Computed values

PET-OMat-S (machine-learned potential) gives Al3In2P3Sb2 (Imm2) a Hill shear modulus of 32.36 GPa, a Young's modulus (Voigt–Reuss–Hill average) of 81.93 GPa, a maximum phonon frequency at Γ (simulation cell) of 417.8 cm⁻¹, a mixing enthalpy with respect to Imm2 In5P3Sb2 and Imm2 Al5P3Sb2 of 7.885 meV/atom, a ν_H of 0.266 and an empirically predicted hardness H_V of 4.887 GPa.
r²SCAN gives Mg3V2O8 (R-3m) a Hill shear modulus of 70.80 GPa, a Young's modulus (Voigt–Reuss–Hill average) of 178.8 GPa, an elastic stiffness coefficient c11 of 210.5 GPa, an elastic stiffness coefficient c12 of 69.63 GPa, an elastic stiffness coefficient c13 of 83.49 GPa and an elastic stiffness coefficient c33 of 241.4 GPa.